## diffusion of the Ni self-interstitial along the Σ9 (221)[1-10] symmetric tilt grain boundary in CsCl-type NiAl
RPBE results
remark: not checked against measurements; a path might leave an antisite behind; may depend on the cell's width
migration barrier (along [11-4]): 2.61 eV
migration barrier in the easiest direction minus the bulk's: 1.29 eV
migration barrier in the easiest direction minus the bulk's, plus the segregation energy: -2.34 eV

## gas-phase dissociative electron attachment e⁻ + Ir(Me-amd)(CO) → Ir(CO)⁻ + Me-amd, Me-amd: N,N'-dimethylacetamidinato
r²SCAN-D4//ωB97X-D3(BJ) results
remark: not checked against measurements
thermochemical threshold energy at 0 K: 2.21 eV

## amorphous hydrogenated silicon carbide (a-SiC:H) containing 42 at.% hydrogen (Si40C44H60 model), reaction Si-H + H2O → Si-OH + H2 of one molecule with one Si-H bond, at one 1.48 Å bond picked as typical, with the attacked Si bonded to H at 1.48, C at 1.92, C at 1.93 and C at 2.03 Å, and the leaving H to 1 Si, before the molecule comes
r²SCAN+rVV10 results
remark: the glass is a bond-switching model
Bader charge of the attacked Si: 2.59 e
Bader charge of the leaving H: -0.66 e

## Ga1 In1 O4 Zn1 (space group P2/m), Vac_O-N_O pair, cation-ordered structure, O site coordinated by 2 Ga + 2 Zn (mean distance 1.99 Å) and O site coordinated by 2 Ga + 2 Zn (mean distance 1.99 Å), total magnetic moment 1 μB for q = +2 and 0 μB for q = +1, metastable configuration at q = +2
r2SCAN meta-GGA results
remark: the pair isn't bound at some charges; one charge would lose its carrier to a band; such barriers missed their lab check, and real ones can be far lower
classical capture barrier from the configuration-coordinate curves (electron capture at charge +2): 0.49 eV
classical capture barrier from the configuration-coordinate curves (hole capture at charge +1): 0.24 eV

## (20-25) twin boundary of TaN in its WC-type structure
RPBE results
remark: not checked against measurements
grain boundary energy: 1.856 J/m²

## Ag (space group Fm-3m), (110) top surface, current along [1-10], single crystal with fully diffuse surfaces
r²SCAN + a Boltzmann size-effect model results
remark: not checked against measurements
square-wire resistivity at 295 K (5 nm wide): 13.8 μΩ cm
square-wire resistivity at 295 K (10 nm wide): 8.16 μΩ cm
square-wire resistivity at 295 K (20 nm wide): 5.17 μΩ cm

## gaseous SnOI, name: iodooxotin
ωB97M-V//ωB97X-D3(BJ) results
change in the cation's energy on relaxing from the neutral's geometry (the cation is rearranged): -2.05 eV
change in the anion's energy on relaxing from the neutral's geometry: -0.53 eV

## gaseous MoO2(NEtMe), name: (ethylmethylamido)dioxomolybdenum
ωB97M-V//ωB97X-D3(BJ) results
remark: not checked against measurements
vertical ionization energy: 8.35 eV
adiabatic ionization energy: 8.03 eV
vertical electron affinity: 1.48 eV
adiabatic electron affinity: 1.64 eV
anion vertical detachment energy: 1.69 eV

## the reaction NH2NH* → NH2* + NH* on Rh(111)
optB88-vdW//rev-vdW-DF2 results
remark: not checked against measurements
reaction energy (each species adsorbed separately): -1.20 eV

## a-InGaZnO (In:Ga:Zn = 1:2:1), O atom (bonded to 2 In and 2 Ga; to 2 In and 1 Ga without the defect; 1.76 Å from the defect) at interstitial H (charge -1; as a hydroxyl; nearest metals In at 2.5 Å, In at 2.6 Å, In at 2.6 Å, Ga at 2.9 Å and In at 3.0 Å)
r2SCAN meta-GGA results
remark: not checked against measurements; a learned potential made the glass; it may ionize in a larger cell; metals trap two of the electrons, and in HSE06 such forms are almost never as stable as charge +1; includes a lasting rearrangement of the glass; without the cell's charged background, about 0.2 eV higher per unit of positive charge; with the core hole its sign may differ
initial-state O 1s binding-energy shift (relative to its element's mean in the defect-free film): -0.08 eV
initial-state O 1s binding-energy shift (relative to the same atom without the defect): 0.25 eV

## defect-free O site near the all-amorphous interface of Al2O3 on InGa3Zn2O8, 3.0 Å into the amorphous Al2O3 from interface 1, total charge +1, reaction: O-H → H on another O, sought towards the channel's middle
r²SCAN + harmonic transition-state theory results
remark: one path at one site in one model; only H's modes are counted; no tunnelling; not checked against measurements
kinetic isotope effect on the forward rate, hydrogen over deuterium (at 125 °C): 4.0
kinetic isotope effect on the forward rate, hydrogen over deuterium (at 400 °C): 2.5
kinetic isotope effect on the reverse rate, hydrogen over deuterium (at 125 °C): 3.7
kinetic isotope effect on the reverse rate, hydrogen over deuterium (at 400 °C): 2.3

## 8-formula-unit cell of α-PbO2-phase TiO2 containing 2 Sc and 2 Sb in place of Ti atoms, lowest-energy configuration found, relaxed to zero stress, space group C2/c
HSE06 on r²SCAN+rVV10 geometries results
remark: not checked against measurements; the α-PbO2-type cell is partly reconstructed; the α-PbO2-type cell's phonons weren't tested
calculated band gap: 4.45 eV